Computed values

Cd3IrAu2 (P4/mmm, tetragonal) by r2SCAN+D3(BJ)-ATM -> calculated bandgap 0.00 eV
Ga3AlAsSb3 (Pmm2, orthorhombic), -2.4% biaxial strain parallel to (100) by r2SCAN -> calculated bandgap 0.63 eV